formula; space group; system; theory; remark; formation energy [eV]
ZrCuGaGe; P4/nmm; neutral H interstitial defect (H_i), 32-atom supercell, referenced to the pure elements; r2SCAN; -; 0.2
RuPt4Pd; P4/mmm; neutral Pt-on-Ru antisite, 54-atom cell, from the pure elements; r2SCAN; -; 0.1
NbWSiC3; P3m1; neutral Nb on the Si site (NbSi), 24-atom supercell, referenced to the pure elements; r2SCAN-L; doubtful: it includes the strain energy of another functional's geometry; 0.0
HfZr3Co4; Pmmm; neutral Hf monovacancy (VHf), 32-atom supercell, referenced to the pure elements; PET-OMat-S (machine-learned potential); -; 1.8
GaAl3As4; R3m; neutral Al monovacancy (VAl) (site 3 of 3), -2% biaxial strain in the (0001) plane (cubic {111}), 32-atom supercell, referenced to the pure elements; PBEsol; -; 3.6
CaPd6Cu6; C2/m; neutral Pd on the Cu site (PdCu) (site 2 of 2), 26-atom supercell, referenced to the pure elements; SG4; doubtful: it includes the strain energy of another functional's geometry; 0.2
MgPtAs; F-43m; neutral Mg on the Pt site (MgPt), 48-atom supercell, referenced to the pure elements; HSE06; doubtful: it includes the strain energy of another functional's geometry; 1.2
Ga5AlAs2Sb4; Cm; neutral Ga on the As site (GaAs) (next to 4 Ga), 36-atom supercell, referenced to the pure elements; PBEsol; -; 1.3
MgCdZn6S8; P-42m; neutral Zn on the S site (ZnS) (next to 1 Mg and 3 Zn), 32-atom supercell, referenced to the pure elements; SevenNet-0 (machine-learned potential); -; 3.7
TaMo3S4Te4; Pm; neutral Te monovacancy (VTe) (site 2 of 4), 24-atom supercell, referenced to the pure elements; PET-OMat-S (machine-learned potential); doubtful: it includes the strain energy of another functional's geometry; 1.9
SrMg8Zn4; I4/mmm; neutral N interstitial defect (N_i), 52-atom supercell, referenced to the pure elements; vdW-DF-cx; doubtful: it includes the strain energy of another functional's geometry; -1.9
Zn4STe3; Amm2; neutral S monovacancy (VS), 32-atom supercell, referenced to the pure elements; PBEsol; -; 3.5
CaMg2Au2; P4/mmm; neutral Ca monovacancy (VCa), 30-atom supercell, referenced to the pure elements; PET-OMat-S (machine-learned potential); -; 2.8
Al3As2Sb; Pm; neutral H interstitial defect (H_i), 48-atom supercell, referenced to the pure elements; HSE06; doubtful: it includes the strain energy of another functional's geometry; 1.9
LaYGaAl; F-43m; neutral Al monovacancy (VAl), 32-atom supercell, referenced to the pure elements; r2SCAN+SOC; doubtful: it includes the strain energy of another functional's geometry; 1.0
CaAl2Se4; Cccm; neutral Al on the Se site (AlSe) (site 2 of 2), 28-atom supercell, referenced to the pure elements; PBEsol; -; 4.5